Simulation summary

When the complexation equilibrium [Sr(H₂O)₉]²⁺ + C₂H₄NO₂⁻ ⇌ [Sr(C₂H₄NO₂)(H₂O)₇]⁺ + 2 H₂O in water (ligand, in any protonation state: glycinate) is calculated with r2SCAN-D4/SMD//B3LYP-D4 with 12 explicit outer waters (remark: the same calculation in ωB97M-V/SMD missed its lab check; the method's mean absolute error on like measurements is 1.9 log units), the log10 of the binding constant at 25 °C is -3.2.

We ran ωB97M-V/SMD//B3LYP-D4 with no outer waters on the aqueous equilibrium [In(H2O)6]³⁺ + SO4²⁻ ⇌ [In(SO4)(H2O)5]⁺ + H2O (ligand, in any protonation state: sulfate) (remark: this method missed its lab check; the method's mean absolute error on like measurements is 8.1 log units) and found that its log10 of the binding constant at 25 °C is 15.5 and its standard Gibbs energy of reaction at 25 °C is -88.5 kJ/mol.

When [Cu(H₂O)₆]²⁺(aq) + C₂H₄N₄(aq) ⇌ [Cu(C₂H₄N₄)(H₂O)₅]²⁺(aq) + H₂O (ligand, in any protonation state: 3-amino-1,2,4-triazole) is calculated with ωB97M-V/SMD//B3LYP-D4 with 12 explicit outer waters (remark: this method missed its lab check; the method's mean absolute error on like measurements is 1.8 log units), the log10 of the binding constant at 25 °C is 5.6 and the standard Gibbs energy of reaction at 25 °C is -31.8 kJ/mol.

We ran DLPNO-CCSD(T)/CBS//B3LYP-D4 plus ωB97M-V/SMD solvation with no outer waters on [Cu(H₂O)₄]⁺(aq) + C₆H₄NO₂⁻(aq) ⇌ [Cu(C₆H₄NO₂)(H₂O)](aq) + 3 H₂O (ligand, in any protonation state: picolinate) (remark: the same calculation in ωB97M-V/SMD missed its lab check; the method's mean absolute error on like measurements is 9.5 log units; a structure keeps a stray imaginary mode) and found that its log10 of the binding constant at 25 °C is 14.6.

When the substitution of I⁻ for H₂O in [Au(H₂O)₂]⁺ to form [AuI(H₂O)] in aqueous solution is calculated with r2SCAN-D4/SMD//B3LYP-D4 with no outer waters (remark: the same calculation in ωB97M-V/SMD missed its lab check; the method's mean absolute error on like measurements is 8.8 log units), the log10 of the binding constant at 25 °C is 20.1.

We ran PBE0-D3(BJ)/SMD//B3LYP-D4 with 12 explicit outer waters on [Zn(H₂O)₆]²⁺ + Cl⁻ = [ZnCl(H₂O)₅]⁺ + H₂O in aqueous solution (remark: the same calculation in ωB97M-V/SMD missed its lab check; the method's mean absolute error on like measurements is 2.2 log units) and found that its log10 of the binding constant at 25 °C is 1.0.

When the aqueous equilibrium [Ru(H2O)6]²⁺ + C3H4N2 ⇌ [Ru(C3H4N2)(H2O)5]²⁺ + H2O (ligand, in any protonation state: pyrazole) is calculated with ωB97M-V/SMD//B3LYP-D4 with 12 explicit outer waters (remark: this method missed its lab check; the method's mean absolute error on like measurements is 1.8 log units; a structure keeps a stray imaginary mode), the log10 of the binding constant at 25 °C is 8.9 and the standard Gibbs energy of reaction at 25 °C is -50.6 kJ/mol.

When the aqueous equilibrium [Ru(H2O)6]³⁺ + C6H6NO6³⁻ ⇌ [Ru(C6H6NO6)(H2O)2] + 4 H2O (ligand, in any protonation state: nitrilotriacetate) is calculated with ωB97M-V/SMD//B3LYP-D4 with no outer waters (remark: this method missed its lab check; the method's mean absolute error on like measurements is 8.1 log units), the log10 of the binding constant at 25 °C is 55.6 and the standard Gibbs energy of reaction at 25 °C is -317.1 kJ/mol.

We ran ωB97M-V/SMD//B3LYP-D4 with no outer waters on the aqueous equilibrium [CeCl(H2O)7]²⁺ + Cl⁻ ⇌ [CeCl2(H2O)7]⁺ (remark: this method missed its lab check; the method's mean absolute error on like measurements is 8.1 log units) and found that its log10 of the binding constant at 25 °C is 4.1 and its standard Gibbs energy of reaction at 25 °C is -23.5 kJ/mol.

When the aqueous equilibrium [Fe(H2O)6]³⁺ + CH2N5⁻ ⇌ [Fe(CH3N5)(OH)(H2O)4]²⁺ + H2O (ligand, in any protonation state: 5-aminotetrazolate) is calculated with ωB97M-V/SMD//B3LYP-D4 with 12 explicit outer waters (remark: this method missed its lab check; the method's mean absolute error on like measurements is 1.8 log units), the log10 of the binding constant at 25 °C is 6.4 and the standard Gibbs energy of reaction at 25 °C is -36.3 kJ/mol.

When the aqueous equilibrium [Ru(H2O)6]³⁺ + CH5N ⇌ [Ru(CH5N)(H2O)5]³⁺ + H2O (ligand, in any protonation state: methylamine) is calculated with PBE0-D3(BJ)/SMD//B3LYP-D4 with no outer waters (remark: the same calculation in ωB97M-V/SMD missed its lab check; the method's mean absolute error on like measurements is 8.8 log units), the log10 of the binding constant at 25 °C is 12.7.

We ran r2SCAN-D4/SMD//B3LYP-D4 with no outer waters on the formation of [Cu(H₂PO₂)(H₂O)₅]⁺ from [Cu(H₂O)₆]²⁺ and H₂PO₂⁻ with release of H₂O in aqueous solution (ligand, in any protonation state: hypophosphite) (remark: the same calculation in ωB97M-V/SMD missed its lab check; the method's mean absolute error on like measurements is 8.8 log units) and found that its log10 of the binding constant at 25 °C is 9.1.